At the HSE06 level, Al1 Ga1 Te3 in Cc, #9 (+2% biaxial strain in the (100) plane, other dimensions held) shows a mean nearest-neighbour distance of 2.606 angstrom, a shortest Te–neighbor distance in the first coordination shell of 2.562 angstrom and a longest Te–neighbour distance in the first coordination sphere of 2.700 angstrom.

At the r²SCAN level, Sc6PtAl2 in P-62m (on the lattice of Hf6PtAl2) shows a mean nearest-neighbour distance of 2.834 angstrom and an average distance from the Sc site to the atoms in its nearest-neighbour shell of 3.117 angstrom.

At the HSE06 level, Bi2 Cd1 Se2 Te2 in C2, #5 (on the lattice of CdIn2Te2Se2) shows a mean nearest-neighbour distance of 2.745 angstrom and a ⟨dNN⟩ (Bi site, 4-fold coordination) of 2.902 angstrom.

According to r²SCAN, Cu1 O8 Pt1 Ru2 in Immm, #71 (-1.5% biaxial strain in the (100) plane, other dimensions held) has a mean nearest-neighbour distance of 1.897 angstrom, a shortest O–neighbor distance in the first coordination shell of 1.853 angstrom and a longest O–neighbour distance in the first coordination sphere of 2.004 angstrom.

At the PBEsol level, Al1 As2 Ga1 in R3m, #160 (on the lattice of GaAlP2) shows a mean nearest-neighbour distance of 2.369 angstrom and a ⟨dNN⟩ (As site, 4-fold coordination) of 2.370 angstrom.

According to r²SCAN, rutile TiO2 in P42/mnm (+3.6% shear strain between [110] and [001]) has a mean nearest-neighbour distance of 1.939 angstrom, a shortest O–neighbor distance in the first coordination shell of 1.930 angstrom and a longest O–neighbour distance in the first coordination sphere of 1.981 angstrom.

According to r²SCAN, Co2 Sn1 Ti1 in Fm-3m, #225 (on the lattice of HfCo2Sn) has a mean nearest-neighbour distance of 2.694 angstrom and a ⟨dNN⟩ (Ti site, 8-fold coordination) of 2.694 angstrom.

At the PBEsol level, Ge1 Lu2 Ni2 Si1 in P-6m2, #187 (on the lattice of La2Ni2GeSi) shows a mean nearest-neighbour distance of 2.598 angstrom and a ⟨dNN⟩ (Lu site, 12-fold coordination) of 3.166 angstrom.